Simulation summary

Task: estimate the HSE06 result for CsRbAu2S4 [P4/m].
Answer: calculated band gap 2.1 eV

Task: estimate the HSE06 result for a (100)-oriented SrAg3Ga surface [I4mm] (thickness t = 7.0 Å).
Answer: calculated band gap 0.0 eV

Q: What does GAM give for a film, in (001) orientation, of MoNi2 (~8 Å slab cut parallel to {0001} of the hexagonal parent structure, with Cu occupying the outermost Ni sites)?
A: The calculated band gap is 0.0 eV.

Task: estimate the MS0 result for TiNb2Ru3 [P4/mmm].
Answer: calculated band gap 0.0 eV

Q: What does HSEsol+SOC give for a (010)-oriented Pb2Cd2S3Te surface [Cm] (thickness t = 8.2 Å) (remark: doubtful: the cells may differ in a second way, such as a distortion that only some of them made, so their differences needn't come from the stated change)?
A: The calculated band gap is 1.9 eV.

Task: estimate the PBEsol result for a (11-20)-oriented ZnReF6 surface [R-3] (thickness t = 7.8 Å).
Answer: calculated band gap 0.6 eV

Task: estimate the r2SCAN result for K2NaRhF6 [Fm-3m].
Answer: calculated band gap 2.7 eV

Q: What does WC give for YZnFeO6 [P312]?
A: The calculated band gap is 0.0 eV.